At the DFT-PBE level, W2Re2S4TeSe3 in Pm (at 0.5 GPa) shows a DOS near E_F (about ±0.4 eV) of 0.388 states/eV per atom.

At the WC level, intermetallic FeCoNi2 in Pmm2, No. 25 ((010) biaxial strain, ε = +1.6%) shows a DOS near E_F (about ±0.4 eV) of 0.820 states/eV per atom, a spin polarisation in the vicinity of the Fermi level of -51.79 % and a highest spin moment of any atom of 2.849 μ_B.

At the DFT-PBE level, lutetium barium copper oxide (LuBa2Cu3O6) in P4/mmm, No. 123 (remark: doubtful) shows a DOS near E_F (about ±0.4 eV) of 0.261 states/eV per atom.

According to rSCAN, titanium carbide (Ti8C5) in R-3m, No. 166 (at 12 GPa) has a DOS near E_F (about ±0.4 eV) of 0.451 states/eV per atom.